r2SCAN+rVV10 gives ZnCdO2 (P-6m2) (remark: doubtful: it includes the strain energy of another functional's geometry) a CdO–ZnO mixing energy (P63/mmc endmembers as reference) of 134.2 meV per atom.